At the ωB97M-V//ωB97X-D3(BJ) level, the reaction SiH₂(NH₂)(g) + e⁻ → SiH₂(g) + NH₂⁻(g) (remark: not checked against measurements) shows a thermochemical threshold E_th(0 K) of 2.68 eV.

According to rev-vdW-DF2, an ordered monolayer of the thiol C11H24OS (R-SH → RS* + ½ H2, R = 11-hydroxyundecyl) on bare TiN(100) (4.48 molecules per nm², 2 per cell) has a N_gauche in the tails of 0 per cell, a mean number of adsorbate–substrate bonds of 2 per molecule and an average length of the bonds between the molecule's sulfur and surface titanium of 2.62 Å.

At the HSE06 on r2SCAN geometries level, Al₂O₃ (space group R-3c, No. 167) (corundum structure, equibiaxial tensile strain in the (10-10) plane, out-of-plane stress relaxed) (remark: not checked against measurements; in r2SCAN an instability sets in before the peak) shows a theoretical biaxial strength estimated at the peak-stress strain from r2SCAN of 33.6 GPa.

According to HSE06 on r2SCAN geometries, a Ga atom (neighbours O at 1.79, 1.88 and 1.89 Å; nearest metal Zn at 2.99 Å; 1.79 Å from the defect) with the most spin in its sphere at an O vacancy (charge +1; the missing O was bonded to 2 Ga and 2 Zn; nearest metals Ga at 1.8 Å, Zn at 2.0 Å, Zn at 2.3 Å, Ga at 2.4 Å and Ga at 3.6 Å) in a-InGaZnO₄ (cooling rate 3 K/ps) (remark: a learned potential made the glass; this form is never the stable one in HSE06) has a s-orbital spin population in the atom's PAW sphere of 0.072 electrons, a p-electron spin moment of the atom within its PAW sphere of 0.093 electrons and a net spin of d character in the atom's projector augmented-wave sphere of 0.015 electrons.

At the r2SCAN-D4//PBE0-D3(BJ) level, the gas-phase reaction SiMe3(NMe2) → SiMe3 + NMe2 (remark: not checked against measurements) shows a BDE_298 of 360.4 kJ mol⁻¹.

According to ωB97M-V/C-PCM//B3LYP-D4 with no outer waters, the reaction of [Cr(H₂O)₆]³⁺ with C₆H₄N₃⁻ in water to give [Cr(C₆H₅N₃)(OH)(H₂O)₄]²⁺ and H₂O (ligand, in any protonation state: benzotriazole) (remark: the same calculation in ωB97M-V/SMD missed its lab check) has a log K for binding at 25 °C of 26.0.

At the optB88-vdW//rev-vdW-DF2 level, the conversion of adsorbed TaF₅ and adsorbed AlI₂ into adsorbed TaF₄ and adsorbed AlFI₂ on Al-terminated Al₃Ta(110) (remark: this method puts whole depositions too far uphill) shows a ΔE_rxn (species adsorbed separately) of -0.77 eV.

At the PBEsol at r2SCAN's lattice level, an interstitial H atom adjacent to a Si monovacancy in quartz (SiO₂) (space group P3₂21, No. 154) (charge -1, C1 symmetry, local vibrational mode: the 3rd highest of 3, mainly a stretch of O-O, in a phonon gap) (remark: its lab check passed, but had no case like this; may depend on the cell's size and k-points) shows a harmonic frequency of 964 1/cm.